Formula  Symmetry  Case  Functional  Remark  Result
amorphous Al2O3 with 7.2 OH groups/nm²  -  surface O atom (bonded to H and 2 Al; donating an H bond to O; 2.5 Å below the adsorbate-free surface's top heavy atom) beside reacted SiCl2 (turned into Cl2HOSi (with OH from the slab, on Al)), coverage 0.90 per nm²  r2SCAN+rVV10  one small patch, and a learned potential made the glass; the surface is metastable, as it has a lower form; other products may be lower  r(O-H) 1.02 Å; O-Al bond length (min) 1.79 Å; longest O–Al bond length 1.80 Å; d(H···O) of the donated H-bond 1.59 Å
InGaZnO4 in the amorphous state  -  O atom (bonded to 1 In, 1 Ga and 1 Zn; 3.60 Å from the defect) at an O vacancy holding one H (charge +1; as H on metal; the missing O was bonded to 1 In, 1 Ga and 1 Zn; nearest metals Zn at 1.9 Å, Ga at 2.0 Å, In at 2.2 Å, Ga at 2.6 Å and Ga at 2.9 Å)  HSE06 on r2SCAN geometries  such values missed their lab check; a learned potential made the glass  electric quadrupole coupling constant C_Q of the O-17 nucleus 4.20 MHz
titanium trialuminide  I4/mmm  substitutional In on the Al site, the lowest of the inequivalent sites  optB86b-vdW on r2SCAN geometries  not checked against measurements  solution energy of In relative to bulk In and bulk Al 0.76 eV
gas-phase reaction SiH2(py) → SiH2 + pyridine  -  py: pyridine  a collision-limit estimate on PBE0-D3(BJ)  not checked against measurements  upper limit of log10 k∞ (k∞ in s⁻¹) at 200 °C 1.5; upper limit of log10 k∞ (k∞ in s⁻¹) at 300 °C 4.3; upper limit of log10 k∞ (k∞ in s⁻¹) at 400 °C 6.2
SiF2(ads) → SiF(ads) + F(ads) on CoSi(100) with mixed Co/Si termination  -  -  rev-vdW-DF2  this method missed its lab check  E_a from the adsorbed reactant 0.72 eV; transition-state energy referenced to the vapor-phase reactant -1.42 eV
third activated complex formed as the HF2⁻ ion breaks the Si–N bond of Si(NH2)2F-NHSiH3 (a cluster mimicking silicon nitride) in aqueous solution  -  4 further explicit waters, etchant at 1 mol/L, associative path; at this point: Si-F forms  ωB97M-V/SMD//B3LYP-D4  -  Si-N Wiberg bond order (bond to the leaving group) 0.69; IAO charge on the central Si atom 1.83 e; q_IAO(leaving N) -1.20 e; Si-F Wiberg bond order (forming bond) 0.18
clean W(110) surface after addition of 3.5 Cl/nm²  -  recoil ejection of Cl from the surface, kick along the outward normal to the Cl atom, which has 3 Cl-W bonds to the surface and is outermost, 0.85 nm² cell at 0 K  DFT-r2SCAN  this method missed its lab check on differences between elements' cohesive energies  unrelaxed removal energy of neutral Cl (all atoms fixed) 4.28 eV
α-quartz SiO2  P3221  interstitial H next to interstitial H, in its lowest form at each charge  DFT-r2SCAN  not checked against measurements  relaxation volume in charge state 0 15.8 Å3; biaxial strain coefficient of the formation energy, (001) plane, tensile strain positive, charge state q = 0 -69 meV/%; dE_f/dε for uniaxial stress ∥ [100] (ε > 0 in tension, q = 0, min. over orientations) -40 meV/%; strain derivative of the defect formation energy for uniaxial stress along [100] (tensile strain positive), charge state 0, maximum over defect orientations -23 meV/%
interstitial H in amorphous In2O3  -  charge -1, with H bonded to In at 2.00 Å, In at 2.03 Å, and 2.47 Å from the nearest O  DFT-r2SCAN  a learned potential made the glass; this method's wavenumbers just missed their lab check  harmonic ν_max of H 1154 1/cm; Q_B(H) -0.46 e
wurtzite cadmium sulfide  -  substitutional F on the S site, with the pure elements as reservoirs  DFT-HSE06  not checked against measurements  defect formation energy E^f for a mid-gap Fermi level -1.73 eV; ground-state defect charge for E_F − E_V = E_g/2 1 e; formation energy (charge +1, Fermi level at VBM) -2.85 eV
Si0.5Ge0.5(100), with OH on each dimer's Si and H on its Ge, on alternate sides of the row  -  reaction Ge-H* + SiMe3(NMe2) → Ge-SiMe3* + HNMe2 (SiMe3(NMe2) = (dimethylamino)trimethylsilane), 1.22 nm² cell, gas at 10 Pa  transition-state theory on r2SCAN+rVV10  this method missed its lab check on sticking probabilities; one random arrangement of the alloy; with estimated vibrations  log10 of the pre-exponential factor for the reaction from the adsorbed state in s⁻¹ at 250 °C 11.7; log10 of the rate constant from the adsorbed state in s⁻¹ at 250 °C -0.4
bare Rh(111)  -  surface Rh atom (bonded to 9 Rh, and to Al of the adsorbate; level with the adsorbate-free surface's top heavy atom) beside reacted AlHMe2 (split into C2H6Al (on Rh) and H (on Rh)), coverage 1.01 per nm²  r2SCAN ΔSCF on r2SCAN+rVV10 geometries  its lab check passed, but had no case like this; other products may be lower  binding energy E_b of the rhodium 3d5/2 level with respect to the Fermi energy after calibration to one experimental line 306.85 eV; Rh 3d5/2 core-level shift with respect to the substrate line -0.37 eV; Rh 3d5/2 core-level shift excluding final-state screening, relative to the same line of the substrate -0.52 eV; relaxation contribution to the Rh 3d5/2 chemical shift with respect to the substrate peak 0.15 eV
alpha-arsenic telluride  C2/m  substitutional Mg on the As site, on the 4i site with 6 Te neighbours at a mean 2.88 Å  r2SCAN+rVV10  -  d_min(Mg–Te), q = -1 2.88 Å; off-centre displacement of the Mg atom at charge -1 0.06 Å
diamond-cubic Ge  Fd-3m  vacancy of Ge next to interstitial O, at the measured lattice, charge -1, spin 1/2, about Cs symmetry, nucleus: Ge with 3 Ge at 2.46 to 2.55 Å, with the most spin  DD-PBE0 on HSE06 geometries  probably depends on the cell's size; sensitive to the k-mesh  net spin within the atom's Voronoi cell 0.161 electrons
amorphous indium gallium zinc oxide with an atomic ratio of In:Ga:Zn = 2:1:1  -  O atom (bonded to 1 In, 1 Ga and 2 Zn; to 1 In and 2 Zn without the defect; 3.82 Å from the defect) at interstitial H (charge -1; as H on metal; nearest metals Zn at 1.6 Å, In at 1.8 Å, In at 3.2 Å, In at 3.4 Å and Ga at 3.5 Å)  LAK on r2SCAN geometries  such values missed their lab check; a learned potential made the glass; usually not the lowest form at this charge; includes a lasting rearrangement of the glass  electric quadrupole coupling constant C_Q of the O-17 nucleus 1.07 MHz
the gas-phase reaction Cd(NEt2)2 → Cd(NEt2) + NEt2  -  -  ωB97M(2)//PBE0-D3(BJ)  not checked against measurements  bond dissociation enthalpy (BDE) at 298 K 242.8 kJ/mol
wurtzite AlN  P63mc  vacancy of Al next to a vacancy of N, charge -1, spin 1/2, about Cs symmetry, nucleus: Al with 4 N at 1.85 to 1.91 Å, 3.03 Å from the atom with the most spin, mean of 2 alike  r2SCAN on HSE06 geometries  the isotropic part lacks core polarization  isotropic hyperfine parameter a for ²⁷Al 12.1 MHz; axial part b of the aluminum-27 hyperfine interaction (A∥ = A_iso + 2b) 1.00 MHz
polar dissociation of an isolated LaCl3(NH3) molecule to LaCl2(NH3)⁺ and Cl⁻ by electron impact  -  -  r2SCAN-D4//ωB97X-D3(BJ)  not checked against measurements  0 K thermochemical threshold energy 7.13 eV
aqueous-phase Si–N bond breaking by H2SO4 in silicon nitride modeled by the Si(NH2)3-NHSiH3 cluster  -  3 further explicit waters, etchant at 1 mol/L, its parts already together, associative path  ωB97M-V/C-PCM//B3LYP-D4  this method missed its lab check; the change with temperature is unreliable; probably overstates the barrier, as another protonated group would leave first; ωB97M-V's Si-N barriers are far below those from measured etch rates  common logarithm of the transition-state theory (TST) rate per bond per second with 1 molar pre-associated etchant at 80 °C 3.7; common logarithm of the transition-state theory (TST) rate per bond per second with 1 molar pre-associated etchant at 160 °C 5.2
RuAl  Pm-3m  in uniaxial strain normal to (100), lateral lattice held  RPBE  the structure may change to another form before the highest stress; past the first instability in r2SCAN  true tensile stress at 60% strain 34.3 GPa; true tensile stress at 63% strain 33.7 GPa
Mo(CH3NCH2) adsorbed on the Mo(321) surface  -  -  r2SCAN+rVV10//rev-vdW-DF2  the same calculation in rev-vdW-DF2 missed its lab check  ΔE_form (ref. Mo(s), CH4(g), NH3(g), H2(g)) 1.07 eV
amorphous In-Zn-O with In:Zn = 1:1  -  Zn atom (bonded to 4 O; 3.98 Å from the defect) at an O vacancy (charge 0; the missing O was bonded to 4 In; nearest metals In at 1.7 Å, In at 2.2 Å, In at 2.3 Å, In at 2.6 Å and Zn at 3.1 Å)  DFT-r2SCAN  such values missed their lab check; a learned potential made the glass; includes a lasting rearrangement of the glass  ⁶⁷Zn NQCC (C_Q) 18.7 MHz; quadrupolar asymmetry 0.66
β-ZrF4(100)  -  reaction Zr* + 4 F* + HCOOH(g) → Zr vacancy + ZrF3(HCOO)(g) + HF(g) at a top Zr atom (originally bonded to 6 F), 1.54 nm² cell  r2SCAN+rVV10  this method missed its lab check on which materials etch  ΔE_rxn per atom removed (overall reaction) 3.66 eV
gas-phase ion-pair formation e⁻ + Al(OEt)3 → Al(OEt)2⁻ + OEt⁺ (rearranged) + e⁻  -  -  B2GP-PLYP-D3(BJ)//ωB97X-D3(BJ)  not checked against measurements  0 K thermochemical threshold energy 9.78 eV
amorphous indium gallium zinc oxide with an atomic ratio of In:Ga:Zn = 4:2:3  -  O atom (bonded to 2 In and 1 Zn at 1.89 to 2.10 Å), defect-free, quenched sample 1  LAK on r2SCAN geometries  such values missed their lab check; a learned potential made the glass  electric quadrupole coupling constant C_Q of the O-17 nucleus 5.80 MHz
inelastic electron–CHF2CHF2 collision yielding the cation CHF2⁺ and the anion CHF2⁻ in the gas phase  -  parent molecule: 1,1,2,2-tetrafluoroethane  PBE0-D3(BJ)//ωB97X-D3(BJ)  not checked against measurements  0 K thermochemical threshold energy 12.10 eV
clean ruthenium (0001) surface  -  reaction C6H9* + H2O → hexyne + OH* at a full inhibitor layer of 3-hexyne (bound by hexyne → C6H9* + ½ H2; 3.2 per nm²), 1.57 nm² cell, gas at 10 Pa  transition-state theory on rev-vdW-DF2//r2SCAN+rVV10  r2SCAN+rVV10 missed its lab check on layers' densities and losses; a higher saddle may lie on the way; the loss may only thin the layer  base-10 logarithm of the per-site net rate in s⁻¹ at 150 °C, assuming no competing reactions -16.8; base-10 logarithm of the per-site net rate in s⁻¹ at 250 °C, assuming no competing reactions -12.1; base-10 logarithm of the per-site net rate in s⁻¹ at 350 °C, assuming no competing reactions -8.9; base-10 logarithm of the per-site net rate in s⁻¹ at 450 °C, assuming no competing reactions -6.6
2D NbOBr2 (monolayer, NbOI2 prototype)  -  relaxed from a polar start  PBEsol with spin-orbit coupling  not checked against measurements  valence band maximum relative to the vacuum above (at X) -5.645 eV; conduction band minimum at Y relative to the top vacuum level -4.850 eV
alpha-AlF3  R-3c  Ga on Al's site, in the growth that favours it most, with chemical potentials relative to the elements of 0 eV for Ga and -3.87 eV for Al  r2SCAN with HSE06 band edges  not checked against measurements  formation energy (charge 0, Fermi level at VBM) 0.09 eV; formation energy (charge -1, Fermi level at VBM) 9.74 eV
amorphous indium gallium zinc oxide with an atomic ratio of In:Ga:Zn = 1:3:2  -  Ga atom (neighbours O at 1.85, 1.89 and 1.92 Å; nearest metal Ga at 2.85 Å; 1.82 Å from the defect) with the most spin in its sphere at an O vacancy holding one H (charge 0; as H on metal; the missing O was bonded to 2 Ga and 1 Zn; nearest metals Ga at 1.7 Å, Ga at 1.8 Å, Zn at 2.0 Å, Ga at 3.5 Å and Zn at 3.6 Å)  LAK on r2SCAN geometries  not checked against measurements; a learned potential made the glass; the isotropic part lacks core polarization; this form is never the stable one in HSE06  isotropic average Tr(A)/3 of the ⁶⁹Ga hyperfine tensor 3033 MHz; gallium-69 principal hyperfine value of least magnitude 2946 MHz; ⁶⁹Ga hyperfine coupling A_yy (intermediate-magnitude principal value) 2947 MHz; principal value of A(⁶⁹Ga) with the largest magnitude 3205 MHz
amorphous indium gallium zinc oxide with an atomic ratio of In:Ga:Zn = 1:3:6  -  Ga atom (bonded to 4 O; 3.88 Å from the defect) at interstitial H (charge -1; as H on metal; nearest metals Zn at 1.6 Å, Zn at 1.7 Å, Zn at 2.7 Å, Zn at 3.0 Å and Zn at 3.0 Å)  HSE06 on r2SCAN geometries  such values missed their lab check; a learned potential made the glass; usually not the lowest form at this charge  quadrupole interaction constant C_Q of the ⁷¹Ga nucleus 23.1 MHz
TiSi2  Cmcm  randomly placed Si vacancies, 12.1 per 100 lattice sites, or 18% of the Si sites, atoms at rest, averaged over directions  r2SCAN + Kubo-Greenwood on PBEsol geometries  not checked against measurements  residual electrical resistivity 173 μΩ-cm; residual electrical resistivity normalized by defect concentration 14 μΩ cm per % of sites